Simulation summary

At the r2SCAN+rVV10 level, single strontium adatom on suspended monolayer HfSe2 (1T polytype) without defects (at the saddle point for penetration through the sheet) (remark: the spin state depends on the k-mesh) shows a Hirshfeld moment of Sr of 0.08 μB and a net spin moment of 2 μB.